crystal, space group, case, method, electronic DOS in a window of about ±0.2 eV centered on the Fermi energy [states/eV per atom], spin polarization around the Fermi energy [%], largest local magnetic moment (spin contribution) [Bohr magnetons]
CoPd2, C2/m, "(100) surface, 19.4 Å film", DFT-r2SCAN, 0.764, -67.62, 2.276